DFT results

CaScZn4 [F-43m] by HSE → calculated band gap 0.00 eV
orthorhombic LaBrI2 [Cmcm, orthorhombic], -3% biaxial strain in the (010) plane by HSE06+D3 → calculated band gap 3.02 eV
rhombohedral ordered MgS0.5Te0.5 [R3m, rhombohedral] by r2SCAN+SOC (remark: doubtful: it includes the strain energy of another functional's geometry) → formation energy -1.29 eV per atom
orthorhombic ZrV5Ga2N2 [Amm2, orthorhombic] by GGA-PBEsol (remark: without LO-TO splitting) → highest zone-center phonon 631 cm⁻¹
hexagonal SrCu2Si [P63/mmc, hexagonal] by OFR2 → calculated band gap 0.00 eV
tetragonal CaYPt2 [P4/mmm, tetragonal] by MS0 → volume 21.2 Å³ per atom
trigonal InAl3Sb3As [P3m1, trigonal] by PET-OMat-S (machine-learned potential) → bulk modulus 48 GPa
monoclinic Rb2LaBiTe2S2 [P2/m, monoclinic] by GGA-PBEsol → transverse speed of sound in a polycrystal 1.876 km/s, elastic Debye temperature 190.8 K